First-principles data

Q: What does HISS give for SnSi₂P₃ [P1, #1] (remark: doubtful)?
A: The mean electron effective mass is 0.29 m_e.

Task: estimate the GFN1-xTB (tight binding) result for Al₆As₅Sb [Pmm2, #25] (remark: without LO-TO splitting).
Answer: highest zone-center phonon frequency 372 cm-1

Q: What does SevenNet-0 (machine-learned potential) give for Ti2IrAl3 [R-3m] (remark: without LO-TO splitting)?
A: The highest zone-center phonon frequency is 474 cm-1.

Task: estimate the MACE-MPA-0 (machine-learned potential) result for CsRbMg₂Bi₂ [P4mm, #99].
Answer: lowest optical phonon at the zone centre (negative if imaginary) 48.73 cm⁻¹

In experiments on unstrained GaN (2H, P63mc), the band gap is 3.39 eV (300 K).
Task: estimate the DFT-HSE06 result for GaN (+1.5% [0001]/[11̄00] shear strain).
Answer: calculated band gap 3.16 eV

Task: estimate the SCAN result for In₂AlP₂As [I4̄m2, #119].
Answer: calculated smallest direct gap 1.246 eV

Task: estimate the DFT-r2SCAN result for Mn4Co4BiSb3 [P-43m] (on the lattice of Mn4Rh4BiSb3) (remark: doubtful: the cells may be in different spin or electronic states, so their differences needn't come from the stated change; without LO-TO splitting).
Answer: highest zone-center phonon frequency 202 cm-1

Task: estimate the DFT (LDA) result for Rb2Ra2S3 [C2/m].
Answer: formation energy -1.58 eV/atom

Q: What does DFT-r2SCAN give for Ta₃Ru₄Cu [Pmmm, #47] (remark: without LO-TO splitting)?
A: The highest zone-center phonon frequency is 233 cm-1.

Task: estimate the DFT-PBEsol result for ScB₄N₅ [I4̄m2, #119] (constrained to the AlB₄N₅ lattice).
Answer: lowest optical phonon at the zone centre (negative if imaginary) -103.8 cm⁻¹

Q: What does optB86b-vdW give for V₅Pb [Cmmm, #65] (remark: doubtful: it includes the strain energy of another functional's geometry)?
A: The formation energy is 0.16 eV/atom.

Q: What does mBEEF give for K₂InCl₅ [C2, #5]?
A: The volume is 35.3 Å³/atom.

Task: estimate the WC result for KLi₂Bi [Pmmn, #59].
Answer: volume 28.7 Å³/atom

Task: estimate the LDA (VWN) result for AlB2-type VB₂ [P6/mmm, #191].
Answer: density of states within about 0.2 eV of the Fermi level 0.410 states/eV per atom and mean Fermi velocity 4.871 10⁵ m/s

Q: What does TM give for KLi2As [Pmmn]?
A: The volume is 22.4 Å³/atom.

Task: estimate the DFT-PBEsol result for Cu₂MgO₄ [I4₁/amd, #141].
Answer: lowest optical phonon at the zone centre (negative if imaginary) 71.71 cm⁻¹, mean lattice thermal conductivity at 300 K 20.88 W/(m K), lattice thermal conductivity across the c axis at 300 K 29.34 W/(m K), lattice thermal conductivity along the c axis at 300 K 3.961 W/(m K) and mean lattice thermal conductivity at 300 K with a single isotope of each element 21.17 W/(m K)

Task: estimate the DFT-r2SCAN result for FrNa2I2Br [Cm].
Answer: mean electron effective mass 0.35 m_e

Task: estimate the DFT-r2SCAN result for HfS [P63/mmc].
Answer: lattice constant a 3.333 Å, lattice constant c 7.050 Å, density 10.31 g/cm³, mean distance to the nearest neighbour 2.609 Å and mean distance from Hf to its 6 nearest neighbours 2.609 Å

Q: What does DFT-PBEsol give for Cd₅SSe₄ [I4̄, #82]?
A: The hole mass (harmonic mean over directions) is 0.159 m_e and the highest zone-centre vibration of the computed cell is 264.5 cm⁻¹.

Q: What does vdW-DF2 give for Ti₂RuCu [Fm3̄m, #225]?
A: The volume is 15.5 Å³/atom.

Q: What does DFT-r2SCAN give for Hg₄ZnS₅ [I4̄m2, #119] (under uniaxial strain of +1% in the [100] direction, other dimensions fixed)?
A: The mean distance to the nearest neighbour is 2.510 Å, the shortest distance from Hg to its first shell of neighbours is 2.565 Å and the longest distance from Hg to its first shell of neighbours is 2.570 Å.

Q: What does r2SCAN-L give for AgCuZnGeTe₄ [I4̄, #82] (+1.5% biaxial strain parallel to (001), zero out-of-plane strain)?
A: The density of states within about 0.2 eV of the Fermi level is 0.102 states/eV per atom.

Experimentally, Pt (Fm-3m) has a resistivity of 10.7 μΩ cm (printed as conductivity) and an electron–phonon coupling constant of 0.6 (empirical, from tunnelling, Tc and specific heat). Experimentally, Pt (phase not stated) has a resistivity of 10.5 μΩ cm (298 K, listed as dc conductivity).
Q: What does DFT-PBEsol give for Pt [R3̄m, #166]?
A: The resistivity from phonons at 300 K (in the basal plane) is 13.38 μΩ cm, the resistivity from phonons at 300 K (along c) is 20.74 μΩ cm, the electron-phonon coupling constant λ is 0.692 and the electrons' mean free path at 300 K is 3.612 nm.

Q: What does SevenNet-0 (machine-learned potential) give for Zr₃Pt [Pm3̄n, #223]?
A: The longitudinal speed of sound in a polycrystal is 3.787 km/s, the transverse speed of sound in a polycrystal is 1.070 km/s and the elastic Debye temperature is 133.0 K.